DFT results

Calculations on MgTaNbO6 (No. 102) (+2.25% biaxial (001) strain at constant perpendicular cell length) with PBEsol yield an average distance from each atom to its closest neighbor of 2.000 Å, a smallest first-neighbour distance of magnesium of 2.140 Å and a longest center-to-vertex distance in the Mg coordination polyhedron of 2.146 Å. With PBEsol, we obtain for HfZr2SnO8 (No. 38) (+2.25% shear deformation between [001] and [100]) an average distance from each atom to its closest neighbor of 2.046 Å, a smallest first-neighbour distance of tin of 2.046 Å and a longest center-to-vertex distance in the Sn coordination polyhedron of 2.069 Å. Calculations on La3YN (No. 221) (cell parameters taken from La3InN) with PBEsol yield an average distance from each atom to its closest neighbor of 2.742 Å and an avg. NN distance at the Y site (12 neighbors) of 3.581 Å. With PBEsol, we obtain for a two-dimensional structure of NaSbSeTe (uniaxial Δa/a0 = +2.4% at fixed transverse dimensions, with a the shortest lattice vector) an average distance from each atom to its closest neighbor of 2.757 Å, a thickness d from the bottommost to the topmost atom of 9.480 Å, a smallest first-neighbour distance of sodium of 3.035 Å and a longest center-to-vertex distance in the Na coordination polyhedron of 3.253 Å. With PBE, we obtain for K2Se (No. 225) (cell parameters taken from K2Te) an average distance from each atom to its closest neighbor of 3.567 Å and an avg. NN distance at the Se site (8 neighbors) of 3.567 Å. With r2SCAN, we obtain for NaLiNb2O6 (No. 146) ([0001] axis strained by -2.4%, remaining dimensions unchanged) an average distance from each atom to its closest neighbor of 1.949 Å, a smallest first-neighbour distance of sodium of 2.253 Å and a longest center-to-vertex distance in the Na coordination polyhedron of 2.474 Å. With PBE, we obtain for SnGeO4 (No. 13) (+2% biaxial (001) strain at constant perpendicular cell length) an average distance from each atom to its closest neighbor of 1.950 Å, a smallest first-neighbour distance of germanium of 1.915 Å and a longest center-to-vertex distance in the Ge coordination polyhedron of 1.987 Å. Calculations on GeBi4Te7 (P-3m1) (+2.25% shear strain between [11-20] and [1-100]) with rev-vdW-DF2 yield an average distance from each atom to its closest neighbor of 3.070 Å, a smallest first-neighbour distance of germanium of 3.007 Å and a longest center-to-vertex distance in the Ge coordination polyhedron of 3.042 Å. With PBEsol, we obtain for InGa5N6 (Cm) (+3% uniaxial strain along [100], other dimensions held) an average distance from each atom to its closest neighbor of 1.976 Å, a smallest first-neighbour distance of gallium of 1.943 Å and a longest center-to-vertex distance in the Ga coordination polyhedron of 2.023 Å. With PBE, we obtain for TiMoN (I41md) (+1.6% biaxial strain in the (001) plane, other dimensions held) an average distance from each atom to its closest neighbor of 2.046 Å, a smallest first-neighbour distance of titanium of 2.036 Å and a longest center-to-vertex distance in the Ti coordination polyhedron of 2.149 Å. With rev-vdW-DF2, we obtain for Ga2AsBr (No. 160) (cell parameters taken from Ga2PBr) an average distance from each atom to its closest neighbor of 2.526 Å and an avg. NN distance at the As site (3 neighbors) of 2.383 Å. Calculations on RbFeTe2 (No. 15) (cell parameters taken from KFeTe2) with PBE yield an average distance from each atom to its closest neighbor of 2.806 Å and an avg. NN distance at the Rb site (8 neighbors) of 3.740 Å. Calculations on LiAg2H6 (No. 150) (+3% biaxial (10-10) strain at constant perpendicular cell length) with PBEsol yield an average distance from each atom to its closest neighbor of 1.833 Å, a smallest first-neighbour distance of hydrogen of 1.803 Å and a longest center-to-vertex distance in the H coordination polyhedron of 1.988 Å. Calculations on Fe2CoNiB2 (No. 28) (+1.5% biaxial (001) strain at constant perpendicular cell length) with PBEsol yield an average distance from each atom to its closest neighbor of 2.126 Å, a smallest first-neighbour distance of nickel of 2.142 Å and a longest center-to-vertex distance in the Ni coordination polyhedron of 2.702 Å. With PBEsol, we obtain for AlBN2 (P-4m2) (+1.2% shear strain between [100] and [001]) an average distance from each atom to its closest neighbor of 1.688 Å, a smallest first-neighbour distance of aluminum of 1.838 Å and a longest center-to-vertex distance in the Al coordination polyhedron of 1.847 Å. With PBEsol, we obtain for LiInCl2 (No. 123) (cell parameters taken from LiAgCl2) an average distance from each atom to its closest neighbor of 2.782 Å and an avg. NN distance at the In site (8 neighbors) of 2.988 Å. Calculations on PbAl2ZrO6 (No. 155) (cell parameters taken from BaAl2ZrO6) with r2SCAN yield an average distance from each atom to its closest neighbor of 1.992 Å and an avg. NN distance at the Pb site (12 neighbors) of 2.708 Å. With PBEsol, we obtain for In2AlGaO6 (No. 8) (-4.5% biaxial (100) strain at constant perpendicular cell length) an average distance from each atom to its closest neighbor of 1.831 Å, a smallest first-neighbour distance of oxygen of 1.728 Å and a longest center-to-vertex distance in the O coordination polyhedron of 1.831 Å. Calculations on Ti3Mo3C2N4 (No. 164) (+1.2% shear deformation between [11-20] and [1-100]) with r2SCAN yield an average distance from each atom to its closest neighbor of 2.158 Å, a smallest first-neighbour distance of nitrogen of 2.163 Å and a longest center-to-vertex distance in the N coordination polyhedron of 2.206 Å. Calculations on BaSrTiSnO6 (No. 216) (cell parameters taken from BaSrZrSnO6) with PBEsol yield an average distance from each atom to its closest neighbor of 2.204 Å and an avg. NN distance at the Ti site (6 neighbors) of 2.011 Å. Calculations on Ru2PtNi (No. 10) (cell parameters taken from Fe2PtNi) with PBE yield an average distance from each atom to its closest neighbor of 2.601 Å and an avg. NN distance at the Ru site (12 neighbors) of 2.624 Å. With PBE, we obtain for HfWC2 (R-3m) (+2% uniaxial strain along [1-100], other dimensions held) an average distance from each atom to its closest neighbor of 2.236 Å, a smallest first-neighbour distance of carbon of 2.216 Å and a longest center-to-vertex distance in the C coordination polyhedron of 2.315 Å. Calculations on CdZnW2O8 (P2) (+3% uniaxial strain along [010], other dimensions held) with PBEsol yield an average distance from each atom to its closest neighbor of 1.896 Å, a smallest first-neighbour distance of cadmium of 2.207 Å and a longest center-to-vertex distance in the Cd coordination polyhedron of 2.393 Å. Calculations on Ca2NCl (No. 166) ([0001] axis strained by -3%, remaining dimensions unchanged) with PBEsol yield an average distance from each atom to its closest neighbor of 2.522 Å, a smallest first-neighbour distance of chlorine of 2.867 Å and a longest center-to-vertex distance in the Cl coordination polyhedron of 2.867 Å. Calculations on PdPt2Si3 (No. 99) (cell parameters taken from PdNi2Si3) with LDA yield an average distance from each atom to its closest neighbor of 2.333 Å and an avg. NN distance at the Pt site (10 neighbors) of 2.544 Å. With PBEsol, we obtain for Pd4Pt2Si3 (No. 38) (cell parameters taken from Pd4Ni2Si3) an average distance from each atom to its closest neighbor of 2.367 Å and an avg. NN distance at the Pt site (4 neighbors) of 2.350 Å. With PBEsol, we obtain for zinc-blende HgSe (F-43m) (+4.5% biaxial strain in the (001) plane, other dimensions held) an average distance from each atom to its closest neighbor of 2.742 Å, a smallest first-neighbour distance of selenium of 2.742 Å and a longest center-to-vertex distance in the Se coordination polyhedron of 2.742 Å. Calculations on Al7PAs5Sb (Cm) (on the lattice of Ga7PAs5Sb) with PBEsol yield an average distance from each atom to its closest neighbor of 2.445 Å and an avg. NN distance at the Al site (4 neighbors) of 2.468 Å. With PBE+D3(BJ), we obtain for CdCl2 (No. 166) (+4.5% biaxial (0001) strain at constant perpendicular cell length) an average distance from each atom to its closest neighbor of 2.698 Å, a smallest first-neighbour distance of chlorine of 2.698 Å and a longest center-to-vertex distance in the Cl coordination polyhedron of 2.698 Å. Calculations on HfSiO4 (No. 119) (cell parameters taken from HfTiO4) with PBEsol yield an average distance from each atom to its closest neighbor of 1.894 Å and an avg. NN distance at the Si site (6 neighbors) of 1.909 Å. Calculations on a two-dimensional structure of FeNiBr4 with PBEsol yield an average distance from each atom to its closest neighbor of 2.522 Å, a thickness d from the bottommost to the topmost atom of 2.907 Å, a lattice parameter a of 3.625 Å, a length of lattice vector b of 6.322 Å and an avg. NN distance at the Fe site (6 neighbors) of 2.560 Å. With PBE, we obtain for Ba2Ti2N3F3 (No. 8) (+2.4% biaxial (010) strain at constant perpendicular cell length) an average distance from each atom to its closest neighbor of 2.114 Å, a smallest first-neighbour distance of fluorine of 2.091 Å and a longest center-to-vertex distance in the F coordination polyhedron of 2.144 Å.